First-principles data

HSE06 predicts that Al₂AgNaS₄ [I4̄, no. 82] (under biaxial strain of +1% in the (001) plane) has a strain perpendicular to the (001) plane of -1.671 %.